Relaxed structures from a DFT study of the As vacancy at the As core of the Frank partial of vacancy type in GaAs (F-43m)

They can include metastable forms and reference structures, such as a clean host or a free molecule. Learned potentials proposed many of the starting structures, and made any amorphous part.

The defect in the dipole's cell (As307Ga308, charge -2, net moment 1 μB), relaxed in r2SCAN:
615
Lattice="21.3215 -21.2769 -1.8854 20.0624 21.2769 1.9412 0 0 16.0337" pbc="T T T"
Ga 10.289 -3.602 -0.081
As 26.287 -8.579 0.048
Ga 28.537 -7.617 0.031
Ga 7.864 -6.604 0.042
As 21.719 -5.308 0.047
As 28.517 -5.207 0.034
As 14.85 -4.907 0.043
Ga 24.017 -4.539 0.047
Ga 17.207 -4.334 0.029
As 7.917 -4.138 0.03
Ga 3.354 -2.953 0.031
As 24.12 -2.105 0.041
As 17.294 -1.924 0.021
Ga 29.56 -1.702 0.041
Ga 19.593 -1.173 0.036
Ga 26.381 -1.219 0.033
As 3.48 -0.469 0.034
As 19.089 -18.346 0.093
Ga 21.476 -17.582 0.098
As 21.565 -15.118 0.078
Ga 23.923 -14.338 0.076
Ga 16.934 -14.093 0.078
As 23.958 -11.874 0.062
As 16.993 -11.627 0.067
Ga 26.279 -11.038 0.056
Ga 19.341 -10.946 0.066
Ga 12.428 -10.374 0.07
As 19.381 -8.498 0.055
As 12.449 -7.921 0.071
Ga 21.703 -7.752 0.055
As 33.077 -7.515 0.067
Ga 14.813 -7.344 0.05
Ga 35.27 -6.301 0.078
Ga 30.566 -3.89 0.051
As 35.28 -3.762 0.067
Ga 37.634 -2.867 0.068
As 37.701 -0.366 0.057
As 13.695 -1.457 1.933
Ga 29.685 -10.632 2.05
Ga 11.331 -6.894 2.04
As 25.16 -5.313 2.047
As 18.3 -5.176 2.049
As 11.35 -4.411 2.018
Ga 20.614 -4.449 2.048
Ga 27.42 -4.387 2.04
Ga 13.721 -3.897 2.003
As 4.527 -3.806 2.031
Ga 6.924 -3.088 2.044
As 20.7 -2.014 2.046
As 27.747 -1.955 2.039
Ga 23.004 -1.245 2.046
Ga 16.107 -1.053 1.963
As 7.177 -0.565 2.024
As 34.063 -0.313 2.048
Ga 4.807 0.331 2.002
Ga 31.878 0.998 2.035
As 23.003 1.183 2.043
Ga 25.306 1.962 2.037
Ga 18.438 2.083 2.048
As 4.917 2.83 2.008
As 32.15 3.486 2.025
Ga 7.306 3.641 2.046
Ga 34.533 4.039 2.028
As 25.304 4.37 2.029
Ga 27.645 4.948 2.024
Ga 20.81 5.293 2.04
As 7.298 6.189 1.974
As 34.64 6.529 2.015
Ga 9.495 7.409 1.971
As 13.984 7.447 2.02
As 27.719 7.383 2.011
As 20.827 7.733 2.008
Ga 30.096 7.893 2.011
Ga 16.222 8.467 2.01
Ga 23.141 8.485 2.008
As 9.555 9.913 1.951
As 30.12 10.352 2.001
As 16.267 10.936 1.987
As 23.178 10.928 1.992
Ga 11.685 11.254 1.972
Ga 25.518 11.624 1.993
Ga 18.57 11.819 1.988
As 25.561 14.07 1.979
As 18.62 14.286 1.973
Ga 20.962 15.091 1.977
As 21.04 17.554 1.965
As 22.657 -18.406 2.109
Ga 17.926 -17.49 2.097
As 25.09 -15.141 2.088
As 18.049 -15.009 2.081
Ga 20.411 -14.278 2.083
Ga 27.43 -14.279 2.088
As 20.474 -11.814 2.069
As 27.46 -11.777 2.07
As 13.54 -11.309 2.068
Ga 22.811 -11.044 2.068
Ga 15.892 -10.693 2.066
As 22.844 -8.586 2.057
As 15.922 -8.242 2.055
As 29.758 -8.167 2.05
Ga 25.153 -7.764 2.055
Ga 18.271 -7.609 2.055
As 8.978 -7.507 2.052
Ga 31.897 -6.813 2.063
As 31.896 -4.296 2.055
Ga 34.056 -2.953 2.061
Ga 38.949 0.448 2.056
As 16.153 1.331 2.074
As 18.527 4.507 2.053
Ga 13.868 4.997 2.096
As 11.974 3.477 2.243
As 12.446 -7.881 4.029
Ga 14.803 -7.29 4.036
As 21.722 -5.308 4.049
As 14.82 -4.841 4.016
Ga 17.183 -4.284 4.039
Ga 3.368 -2.938 4.029
As 24.123 -2.108 4.048
As 17.224 -1.871 4.016
Ga 29.561 -1.7 4.026
Ga 19.542 -1.164 4.03
As 3.519 -0.456 4.004
Ga 13.018 -0.157 4.032
Ga 1.172 0.395 4.001
As 30.539 0.505 4.043
Ga 35.357 0.512 4.042
As 26.414 1.156 4.047
Ga 21.849 2.019 4.033
As 35.607 3.048 4.035
Ga 3.724 3.658 4.008
As 28.736 4.135 4.045
As 21.919 4.455 4.042
Ga 31.122 4.499 4.041
Ga 24.221 5.205 4.048
As 10.665 6.775 3.999
As 31.204 6.959 4.02
Ga 33.567 7.505 4.02
As 24.269 7.638 4.009
As 17.376 7.67 4.009
Ga 12.781 8.108 4.01
Ga 26.607 8.307 3.994
Ga 19.673 8.534 4.009
As 12.862 10.593 3.984
As 26.646 10.744 3.99
As 19.723 10.995 3.992
Ga 29.019 11.305 4.001
Ga 15.088 11.703 3.985
Ga 22.053 11.79 3.993
As 15.136 14.2 3.969
As 22.119 14.252 3.981
Ga 24.478 14.997 3.985
Ga 17.451 15.102 3.972
As 17.498 17.579 3.959
Ga 19.869 18.392 3.964
As 19.967 20.872 3.954
As 19.091 -18.346 4.106
Ga 21.478 -17.585 4.114
As 21.563 -15.121 4.093
Ga 23.918 -14.34 4.096
Ga 16.934 -14.097 4.081
As 23.954 -11.874 4.078
As 16.995 -11.63 4.064
Ga 26.269 -11.032 4.077
Ga 19.343 -10.945 4.069
Ga 12.434 -10.34 4.053
As 26.284 -8.574 4.065
As 19.384 -8.497 4.055
Ga 21.706 -7.753 4.059
Ga 28.522 -7.587 4.056
As 33.073 -7.481 4.076
Ga 7.911 -6.513 4.054
Ga 35.271 -6.285 4.078
As 28.509 -5.186 4.051
Ga 24.022 -4.542 4.052
As 8.012 -4.02 4.054
Ga 30.567 -3.887 4.057
As 35.28 -3.751 4.065
Ga 10.387 -3.33 4.064
Ga 37.636 -2.861 4.072
Ga 26.386 -1.226 4.051
As 37.705 -0.361 4.058
Ga 8.433 0.3 4.061
As 19.55 1.265 4.057
Ga 14.707 1.792 4.064
As 8.538 2.888 4.056
As 15.048 4.26 4.086
Ga 17.304 5.204 4.051
Ga 10.786 4.246 4.201
As 10.606 -0.864 4.483
Ga 28.624 1.842 4.799
Ga 9.451 7.524 5.929
As 15.916 -8.249 6.028
Ga 11.357 -6.958 6.039
As 18.294 -5.183 6.034
As 11.387 -4.517 6.021
Ga 20.607 -4.455 6.046
Ga 13.733 -3.925 6.035
As 4.519 -3.8 6.033
Ga 6.898 -3.049 6.041
As 20.676 -2.022 6.034
As 13.829 -1.493 6.035
Ga 22.984 -1.254 6.042
As 7.055 -0.521 6.027
Ga 4.744 0.352 6.02
Ga 31.938 0.878 6.044
As 22.952 1.173 6.033
Ga 25.229 1.921 6.034
As 4.914 2.847 6.021
As 32.148 3.424 6.033
Ga 7.313 3.679 6.038
Ga 34.52 4.031 6.037
As 25.348 4.353 6.03
Ga 27.673 5.082 6.027
Ga 20.793 5.294 6.038
As 7.291 6.226 5.987
As 34.639 6.522 6.025
As 13.99 7.452 6.002
As 27.708 7.482 6.015
As 20.848 7.738 6.006
Ga 30.103 7.919 6.016
Ga 16.227 8.472 6.002
Ga 23.161 8.504 6.008
As 9.525 10.006 5.956
As 30.131 10.375 6.005
As 16.272 10.942 5.987
As 23.2 10.95 5.996
Ga 11.674 11.3 5.969
Ga 25.547 11.644 5.998
Ga 18.576 11.825 5.99
As 25.607 14.107 5.988
As 18.625 14.292 5.977
Ga 20.968 15.099 5.979
As 21.051 17.562 5.967
As 22.666 -18.406 6.127
Ga 17.921 -17.491 6.105
As 25.096 -15.141 6.111
As 18.045 -15.01 6.088
Ga 20.406 -14.277 6.092
Ga 27.439 -14.282 6.111
As 20.471 -11.814 6.075
As 27.458 -11.776 6.092
As 13.53 -11.289 6.065
Ga 22.806 -11.041 6.079
Ga 15.89 -10.697 6.056
Ga 29.667 -10.6 6.067
As 22.844 -8.584 6.065
As 29.751 -8.14 6.072
Ga 25.152 -7.758 6.069
Ga 18.266 -7.614 6.05
As 8.985 -7.513 6.05
Ga 31.893 -6.793 6.077
As 25.163 -5.308 6.058
Ga 27.423 -4.382 6.062
As 31.893 -4.278 6.07
Ga 34.071 -2.963 6.071
As 27.77 -1.952 6.052
Ga 16.191 -1.05 6.09
As 34.125 -0.341 6.056
Ga 38.956 0.447 6.063
As 16.096 1.345 6.099
Ga 18.401 2.092 6.066
As 18.499 4.516 6.062
Ga 13.871 4.999 6.082
As 11.958 3.5 6.219
Ga 28.624 1.844 7.27
As 10.398 -1.118 7.423
As 10.648 6.89 7.92
Ga 14.813 -7.364 8.033
Ga 7.872 -6.58 8.049
As 21.722 -5.31 8.048
As 14.852 -4.938 8
As 7.933 -4.115 8.031
Ga 10.292 -3.498 7.99
Ga 3.369 -2.939 8.036
As 24.127 -2.106 8.042
Ga 26.388 -1.221 8.04
As 3.514 -0.456 8.037
Ga 8.405 0.239 8.021
Ga 1.17 0.395 8.027
As 30.536 0.508 8.043
As 19.602 1.247 8.03
As 26.416 1.161 8.027
Ga 21.887 2.018 8.046
As 8.564 2.87 8.045
As 35.604 3.046 8.042
Ga 3.739 3.657 8.024
As 28.737 4.14 8.013
As 21.927 4.454 8.032
Ga 31.123 4.5 8.02
Ga 24.227 5.207 8.013
As 31.204 6.962 8.018
Ga 33.563 7.519 8.02
As 24.267 7.64 8.016
As 17.443 7.762 8.002
Ga 12.802 8.16 7.977
Ga 26.606 8.306 8.033
Ga 19.732 8.58 8.005
As 12.868 10.631 7.971
As 26.643 10.742 8.012
As 19.75 11.031 7.994
Ga 29.014 11.305 8.004
Ga 15.1 11.725 7.981
Ga 22.074 11.811 7.997
As 15.14 14.22 7.972
As 22.129 14.267 7.984
Ga 24.483 15.007 7.984
Ga 17.458 15.114 7.976
As 17.504 17.589 7.964
Ga 19.879 18.399 7.968
As 19.99 20.878 7.956
As 19.085 -18.346 8.114
Ga 21.47 -17.583 8.12
As 21.557 -15.118 8.102
Ga 23.911 -14.334 8.105
Ga 16.933 -14.093 8.086
As 23.95 -11.87 8.09
As 16.993 -11.629 8.063
Ga 26.266 -11.026 8.092
Ga 19.34 -10.946 8.073
Ga 12.422 -10.356 8.072
As 26.282 -8.569 8.08
As 19.381 -8.499 8.054
As 12.439 -7.899 8.06
Ga 21.703 -7.753 8.064
Ga 28.526 -7.595 8.089
As 33.073 -7.482 8.083
Ga 35.274 -6.286 8.091
As 28.509 -5.19 8.077
Ga 24.02 -4.54 8.057
Ga 17.203 -4.343 8.052
Ga 30.566 -3.887 8.081
As 35.281 -3.752 8.082
Ga 37.637 -2.862 8.081
As 17.291 -1.936 8.067
Ga 29.562 -1.698 8.068
Ga 19.59 -1.182 8.06
Ga 12.695 -0.613 8.075
As 37.705 -0.362 8.07
Ga 35.356 0.509 8.068
Ga 10.715 4.371 8.115
As 15.116 4.48 8.116
Ga 17.379 5.328 8.071
Ga 15.01 2.073 8.189
As 12.654 1.724 8.84
Ga 9.46 7.554 9.901
As 15.929 -8.277 10.041
As 18.32 -5.209 10.048
As 11.338 -4.488 10.048
Ga 13.747 -4.137 10.022
As 4.501 -3.825 10.046
Ga 6.892 -3.145 10.035
As 20.734 -2.031 10.045
As 13.769 -1.749 9.991
As 7.121 -0.635 10.027
Ga 4.787 0.32 10.045
As 23.034 1.18 10.041
Ga 25.329 1.965 10.044
As 4.952 2.825 10.038
As 32.148 3.486 10.041
Ga 7.369 3.621 10.038
Ga 34.531 4.039 10.042
As 25.31 4.374 10.036
As 18.554 4.512 10.046
Ga 27.65 4.951 10.036
Ga 20.835 5.303 10.039
As 7.329 6.197 10.002
As 34.638 6.529 10.026
As 27.72 7.385 10.023
As 14.08 7.625 9.977
As 20.844 7.744 10.021
Ga 30.097 7.896 10.022
Ga 23.155 8.493 10.021
Ga 16.324 8.558 10
As 9.52 10.018 9.962
As 30.119 10.354 10.008
As 23.187 10.938 10.005
As 16.302 11.004 9.991
Ga 11.683 11.3 9.97
Ga 25.526 11.635 10.006
Ga 18.606 11.857 9.995
As 25.571 14.082 9.992
As 18.638 14.315 9.983
Ga 20.979 15.109 9.986
As 21.054 17.569 9.976
As 22.659 -18.409 10.126
Ga 17.918 -17.488 10.114
As 25.097 -15.146 10.108
As 18.04 -15.006 10.097
Ga 20.401 -14.276 10.101
Ga 27.443 -14.289 10.097
As 20.464 -11.812 10.084
As 27.461 -11.786 10.097
As 13.536 -11.315 10.068
Ga 22.8 -11.039 10.089
Ga 15.894 -10.718 10.067
Ga 29.693 -10.657 10.11
As 22.836 -8.582 10.074
As 29.762 -8.185 10.098
Ga 25.144 -7.755 10.079
Ga 18.276 -7.637 10.062
As 8.96 -7.54 10.057
Ga 11.319 -6.952 10.062
Ga 31.899 -6.821 10.098
As 25.154 -5.305 10.068
Ga 20.628 -4.464 10.056
Ga 27.413 -4.375 10.075
As 31.897 -4.302 10.084
Ga 34.057 -2.957 10.082
As 27.745 -1.946 10.064
Ga 23.031 -1.248 10.053
Ga 16.135 -1.113 10.055
As 34.061 -0.314 10.065
Ga 38.948 0.447 10.07
Ga 31.876 0.999 10.052
As 16.309 1.279 10.06
Ga 18.562 2.082 10.053
Ga 13.992 5.227 10.136
As 11.569 4.728 10.561
As 12.819 1.447 11.319
As 10.833 6.825 11.772
As 12.453 -7.94 12.042
As 14.879 -4.994 12.023
Ga 3.346 -2.958 12.043
As 17.318 -1.947 12.02
Ga 29.56 -1.702 12.05
Ga 19.616 -1.187 12.038
Ga 12.717 -0.859 12.009
As 3.473 -0.475 12.019
Ga 1.143 0.393 12.021
Ga 21.919 2.019 12.043
Ga 15.114 2.081 11.985
Ga 3.733 3.651 12.019
As 21.938 4.454 12.045
As 31.199 6.956 12.033
Ga 33.562 7.501 12.029
As 24.267 7.635 12.027
As 17.43 7.76 12.025
Ga 12.882 8.225 11.968
Ga 26.604 8.297 12.009
Ga 19.724 8.578 12.029
As 12.885 10.667 11.983
As 26.636 10.73 12.005
As 19.741 11.027 12.007
Ga 29.009 11.281 12.011
Ga 15.121 11.739 11.996
Ga 22.066 11.8 12.008
As 15.146 14.224 11.983
As 22.116 14.256 11.995
Ga 24.469 14.983 11.998
Ga 17.462 15.115 11.987
As 17.502 17.587 11.974
Ga 19.872 18.395 11.976
As 19.967 20.873 11.961
As 19.085 -18.347 12.12
Ga 21.471 -17.584 12.126
As 21.559 -15.119 12.108
Ga 23.915 -14.339 12.108
Ga 16.928 -14.097 12.1
As 23.949 -11.873 12.094
As 16.987 -11.631 12.085
Ga 19.337 -10.952 12.088
Ga 26.265 -11.033 12.094
Ga 12.43 -10.384 12.067
As 26.279 -8.574 12.084
As 19.38 -8.506 12.075
Ga 21.701 -7.755 12.078
Ga 28.523 -7.599 12.092
As 33.081 -7.518 12.099
Ga 14.829 -7.409 12.055
Ga 7.856 -6.62 12.065
Ga 35.274 -6.299 12.103
As 21.721 -5.312 12.068
As 28.507 -5.195 12.08
Ga 24.018 -4.539 12.073
Ga 17.22 -4.358 12.051
As 7.902 -4.154 12.062
Ga 30.564 -3.892 12.085
As 35.281 -3.761 12.084
Ga 10.281 -3.651 12.14
Ga 37.636 -2.866 12.091
As 24.129 -2.106 12.068
Ga 26.387 -1.218 12.071
As 37.701 -0.364 12.073
Ga 8.224 0.09 12.13
As 30.537 0.504 12.062
Ga 35.353 0.509 12.059
As 19.644 1.243 12.053
As 26.408 1.163 12.071
As 8.551 2.593 12.061
As 35.6 3.047 12.052
As 28.732 4.131 12.063
As 15.2 4.472 12.077
Ga 31.117 4.496 12.057
Ga 24.234 5.205 12.058
Ga 17.458 5.326 12.053
Ga 11.056 2.949 12.153
As 10.354 -1.232 12.749
Ga 28.621 1.84 12.823
As 13.939 -1.712 13.926
Ga 9.567 7.241 13.947
As 9.606 9.808 13.927
Ga 13.785 -4.113 14.019
Ga 16.265 -1.084 14.02
Ga 4.657 0.332 14.04
As 16.21 1.315 14.023
Ga 18.502 2.082 14.034
As 4.935 2.817 14.017
Ga 7.366 3.584 14.046
Ga 27.668 5.075 14.047
As 7.323 6.132 13.962
As 34.633 6.522 14.04
As 13.973 7.468 14.006
As 27.7 7.473 14.034
As 20.845 7.734 14.033
Ga 30.095 7.904 14.033
Ga 16.231 8.476 14.028
Ga 23.155 8.488 14.031
As 30.122 10.355 14.02
As 16.269 10.945 14.006
As 23.179 10.929 14.016
Ga 11.691 11.247 14
Ga 25.523 11.6 14.017
Ga 18.576 11.824 14.01
As 25.557 14.05 14.005
As 18.618 14.29 13.995
Ga 20.96 15.09 13.997
As 21.034 17.553 13.984
As 22.665 -18.409 14.129
Ga 17.92 -17.489 14.122
As 25.11 -15.147 14.106
As 18.042 -15.007 14.107
Ga 20.404 -14.276 14.109
Ga 27.466 -14.305 14.099
As 20.466 -11.813 14.096
As 27.475 -11.803 14.083
As 13.531 -11.303 14.09
Ga 22.802 -11.041 14.096
Ga 15.891 -10.712 14.094
Ga 29.733 -10.729 14.059
As 22.837 -8.583 14.085
As 15.922 -8.269 14.084
As 29.781 -8.235 14.065
Ga 25.145 -7.757 14.085
As 8.966 -7.556 14.072
Ga 18.272 -7.634 14.078
Ga 11.355 -7.084 14.068
Ga 31.898 -6.829 14.095
As 25.157 -5.306 14.078
As 18.31 -5.206 14.067
As 11.42 -4.665 14.055
Ga 20.618 -4.462 14.072
Ga 27.415 -4.375 14.078
As 31.898 -4.305 14.085
As 4.466 -3.844 14.054
Ga 6.84 -3.163 14.07
Ga 34.071 -2.974 14.089
As 20.701 -2.03 14.063
As 27.761 -1.946 14.074
Ga 23.002 -1.254 14.067
As 6.921 -0.64 14.084
As 34.123 -0.346 14.074
Ga 38.943 0.446 14.082
Ga 31.937 0.878 14.062
As 22.954 1.173 14.073
Ga 25.229 1.923 14.067
As 32.144 3.423 14.051
Ga 34.515 4.031 14.053
As 25.342 4.352 14.053
As 18.551 4.513 14.064
Ga 14.021 5.018 14.113
Ga 20.833 5.291 14.052
As 12.054 3.466 14.334
As 10.386 -1.2 15.28
Ga 28.622 1.842 15.296
Ga 12.777 -0.669 15.752
Ga 8.323 0.214 15.963
Ga 1.147 0.393 16.048
As 12.74 1.723 15.961
Ga 3.741 3.651 16.022
As 28.733 4.138 16.035
Ga 31.12 4.498 16.04
Ga 24.22 5.198 16.041
As 10.706 6.69 16.016
As 31.201 6.958 16.038
Ga 33.562 7.51 16.041
As 24.258 7.628 16.041
As 17.42 7.76 16.036
Ga 12.808 8.079 16.038
Ga 19.712 8.576 16.031
As 12.868 10.569 16.007
As 26.629 10.72 16.033
As 19.734 11.021 16.018
Ga 29.001 11.269 16.026
Ga 15.091 11.696 16.012
Ga 22.058 11.792 16.019
As 15.136 14.197 15.996
As 22.103 14.246 16.005
Ga 24.454 14.967 16.005
Ga 17.451 15.1 15.999
As 17.497 17.578 15.985
Ga 19.869 18.391 15.989
As 19.971 20.872 15.977
As 30.537 0.505 16.061
Ga 35.354 0.509 16.086
As 26.412 1.162 16.058
As 19.567 1.254 16.075
Ga 21.861 2.016 16.081
Ga 15.121 2.089 16.052
As 8.527 2.806 16.08
As 35.603 3.046 16.059
As 15.207 4.485 16.135
As 21.92 4.451 16.066
Ga 17.445 5.333 16.074
Ga 26.597 8.289 16.055
Ga 10.734 4.168 16.298
